DFT results

With LAK on r2SCAN geometries, we obtain for heavily lead-doped 4H-SiC (P6_3mc) with 1.56% silicon-site substitution (7.6×10²⁰ cm⁻³) (periodic array of neutral dopants, site beside 4 C (hexagonal), at the undoped r2SCAN lattice, site symmetry 3m, no spin-orbit coupling) (remark: not checked against measurements; another form is close in energy, and other methods may prefer it) a dopant scattering potential for electrons (rms matrix element times cell volume, between states 1.18 Å⁻¹ apart and 0.00 eV from the band edge) of 20 eV Å³.

With LAK on r2SCAN geometries, we obtain for crystalline Si$_{3}$Ge (P-4m2) with 7.5×10²⁰ cm⁻³ of O impurities at 6.25% Ge-site occupancy (ordered alloy, periodic array of neutral dopants, at the undoped r2SCAN lattice, site symmetry mm2, no spin-orbit coupling) (remark: not checked against measurements) a dopant scattering potential for electrons (rms matrix element times cell volume, between states 0.57 Å⁻¹ apart and 0.21 eV from the band edge) of 8 eV Å³.

With LAK on r2SCAN geometries, we obtain for CdS:Cl (wurtzite, P63mc) with Cl_S on 6.25% of the S sublattice, 1.2×10²¹ cm⁻³ (periodic array of neutral dopants, at the undoped r2SCAN+rVV10 lattice, no spin-orbit coupling) (remark: not checked against measurements) a dopant scattering potential for electrons (rms matrix element times cell volume, between states 0.47 Å⁻¹ apart and 0.85 eV from the band edge) of 80 eV Å³.

Calculations on wurtzite CdS (P63mc) with an I-for-S substitution level of 2.78%, 5.5×10²⁰ per cm³ (periodic array of neutral dopants, at the undoped r2SCAN+rVV10 lattice, no spin-orbit coupling) with TASK on r2SCAN geometries (remark: not checked against measurements) yield a dopant scattering potential for electrons (rms matrix element times cell volume, between states 0.47 Å⁻¹ apart and 0.85 eV from the band edge) of 61 eV Å³.

Calculations on AlP (F-43m) at a substitutional S doping level of 7.6×10²⁰ cm⁻³ (P-site dopant fraction x = 3.12%) (periodic array of neutral dopants, at the undoped r2SCAN lattice, no spin-orbit coupling) with r2SCAN (remark: not checked against measurements) yield a dopant scattering potential for electrons (rms matrix element times cell volume, between states 1.15 Å⁻¹ apart and 0.00 eV from the band edge) of 47 eV Å³.

Calculations on SiGe (F-43m) at a substitutional Mn doping level of 7.3×10²⁰ cm⁻³ (Si-site dopant fraction x = 3.12%) (ordered alloy, periodic array of neutral dopants, at the undoped r2SCAN lattice, no spin-orbit coupling) with HSE06 on r2SCAN geometries (remark: not checked against measurements) yield a dopant scattering potential for electrons (rms matrix element times cell volume, between states 0.57 Å⁻¹ apart and 0.04 eV from the band edge) of 28 eV Å³.

With r2SCAN, we obtain for GaSb (F-43m) with S on 6.25% of the Sb sites (1.1×10²¹ cm⁻³) (periodic array of neutral dopants, at the undoped r2SCAN+rVV10 lattice, no spin-orbit coupling) (remark: not checked against measurements) a dopant scattering potential for electrons (rms matrix element times cell volume, between states 1.03 Å⁻¹ apart and 0.17 eV from the band edge) of 98 eV Å³.